Calculated properties

Within r2SCAN on r2SCAN+rVV10 geometries, the reaction Si-O + H2O → Si-OH + H-O of one molecule with one Si-O bond in ordinary-density a-SiO₂ constructed with a bond-switching algorithm (for one representative 1.62 Å Si–O bond, attacked Si coordinated by 4 O, leaving O by 2 Si, Si–O–Si angle 157°) (remark: the same calculation in r2SCAN+rVV10 missed its lab check on reaction energies; the glass is a bond-switching model) is found to have a ΔE_rxn (vs. free molecule + empty glass, negative = favourable) of 0.70 eV.
Within rev-vdW-DF2//r2SCAN+rVV10, the etch step ClF3(g) → Cl (on 2 Ru) + F (on 1 Ru) + 2 F (each on 2 Ru) (ClF3 breaking its Cl-F bond) on clean Ru(10-10) surface (A = 0.92 nm² per surface cell) (remark: not checked against measurements; its electronic state is in doubt; r2SCAN+rVV10's magnetism here may be an artefact) is found to have a reaction energy from the separated reactants to the product of -9.68 eV.
*C₂H₅ → *CH₃ + *CH₂ on the Si-terminated (111) facet of CoSi₂ was studied in optB88-vdW//rev-vdW-DF2 (remark: not checked against measurements), where its energy of reaction with all species adsorbed separately equals 0.20 eV.
Within RPBE//r2SCAN+rVV10, the reaction WCl5 → WCl4* + Cl* (dissociative adsorption) on Mo(110) clean surface (lateral cell area of 1.12 nm²) (remark: not checked against measurements) is found to have a reaction energy relative to the separated reactants of -3.90 eV and a reaction energy at the most stable site found, from separated reactants to product of -4.56 eV.
SiCl* + H* → HCl* + Si* on Cu(111) was studied in rev-vdW-DF2 (remark: not checked against measurements), where its energy of reaction with all species adsorbed separately equals 1.38 eV.
Within r2SCAN+rVV10//rev-vdW-DF2, CHCHC* → CCHC* + H* on Rh(111) precovered with 4.0 C/nm² (lateral cell area: 1.01 nm²) (remark: not checked against measurements; the layer rearranges into a higher form than its reference, and a lower one may exist; the slab's lower magnetic state isn't used) is found to have an energy of reaction with all species adsorbed separately of 0.26 eV.
Within RPBE//rev-vdW-DF2, the reaction Al(CH3)2Cl2* → Al(CH3)Cl2* + CH3* on Al/Rh-terminated RhAl(110) (remark: this method puts whole depositions too far uphill) is found to have an energy of reaction with all species adsorbed separately of -0.24 eV.
Within HSE06-D3(BJ)//r2SCAN+rVV10, the reaction [C5H7O2]* + Ru(tmm)(CO)3 → [C5H7O2]Ru(tmm)(CO)2* + CO (Ru(tmm)(CO)3 = tricarbonyl(trimethylenemethane)ruthenium) at a full inhibitor layer of acetylacetone (enol) (bound by Hacac + NH2* → C5H7O2* + NH3; 3.4 per nm²) on a-Si₃N₄ with 4.3 NH₂/nm² and 4.3 NH/nm² (slab cell with a surface area of 1.16 nm²) (remark: not checked against measurements; its edge-sharing tetrahedra may be unusually reactive; one patch of a glass that a learned potential made; the slab has a lower form) is found to have a reaction energy to the adsorbed products, relative to the separated reactants of 0.63 eV and a reaction energy from the separated reactants to the separated products of 0.78 eV.
Within rev-vdW-DF2, the reaction WO* → W* + O* on Si-terminated tetragonal WSi2(112) (remark: this method puts whole depositions too far uphill; the surface itself rearranges) is found to have an energy of reaction with all species adsorbed separately of 0.91 eV.
The reaction [CH3O]* + Ru(PhEt)(Et-chd) → [CH3O]Ru(PhEt)* + Et-chd (Ru(PhEt)(Et-chd) = (1-ethyl-1,4-cyclohexadiene)(ethylbenzene)ruthenium) at a full inhibitor layer of trimethoxy(propyl)silane (bound by Si(nPr)(OMe)3 → SiC5H13O2* + CH3O*; 1.7 per nm²), less one molecule per cell, on TiN (100), bare (slab cell with a surface area of 1.78 nm²) was studied in r2SCAN+rVV10 (remark: not checked against measurements; the separated products may be too high), where its reaction energy from the separated reactants to the separated products equals 2.17 eV.
Within rev-vdW-DF2//r2SCAN+rVV10, the etch step (*Si)Ge(OH)3 → *Si(OH) + Ge(OH)2(g) (Ge(OH)2 leaving) on Si(111) covered by 1 ML H (one per top Si atom) (A = 1.15 nm² per surface cell) (remark: r2SCAN+rVV10 missed its lab check on desorption) is found to have an E_rxn to the isolated products of 0.22 eV and an E_des(product) of 0.40 eV.
The reaction [C5H13O2Si]* + Ru(tmm)(CO)3 → [C5H13O2Si]Ru(tmm)(CO)2* + CO (Ru(tmm)(CO)3 = tricarbonyl(trimethylenemethane)ruthenium) at a full inhibitor layer of trimethoxy(propyl)silane (bound by Si(nPr)(OMe)3 + H* → SiC5H13O2* + CH4O; 2.5 per nm²), less one molecule per cell, on amorphous HfO2 with 6.7 OH per nm² (1.19 nm² cell) was studied in optB88-vdW//r2SCAN+rVV10 (remark: not checked against measurements; one patch of a glass that a learned potential made), where its reaction energy to the adsorbed products, relative to the separated reactants equals 0.49 eV and its reaction energy from the separated reactants to the separated products equals 0.71 eV.